First-principles data

- W₂VSi₂C₅ (P3m1): PET-MAD-S 1.6 (machine-learned potential) atomic volume 11.4 Å³/atom
- GeO2 (C2221): DFT-r2SCAN calculated VBM–CBM gap 4.26 eV; vs lab value: GeO2 (rutile, P42/mnm): band gap = 4.68 eV
- YNaSSe (Cmmm): DFT-r2SCAN formation energy from the elements -1.97 eV atom⁻¹
- RbMgH₂F (P4/mmm), +0.75% axial strain in the [110] direction: PBEsol+D4 calculated VBM–CBM gap 2.55 eV
- InAl₃B₂As₆ (P3m1): DFT-r2SCAN formation energy from the elements -0.17 eV atom⁻¹
- YPd₂Al₃ intermetallic (P6/mmm), +3% isotropic strain within the (10-10) plane: PBEsol+SOC calculated VBM–CBM gap 0.00 eV
- wolframite-type GaTaO4 (P2/c), +1% uniaxial strain along [100], other dimensions held: DFT-PBEsol E_strain 1.021 meV per atom, uniaxial stress σ (positive in tension) 3.073 GPa
- CsCl-type KH, -2.4% isotropic strain within the (001) plane: DFT-HSE06 (remark: without LO-TO splitting) ω_max(Γ) 446 1/cm